aqueous [TiBr(OH)3(H2O)2], octahedral, singlet; B3LYP-D4/C-PCM with 12 explicit outer waters; average first-shell Ti–Br distance 3.256 Å; average Ti–O(hydroxide) bond length 1.806 Å; mean Ti–O(water) bond distance 2.199 Å; no. of H-bonds donated to outer H₂O 6; number of H-bonds accepted from outer-shell waters 5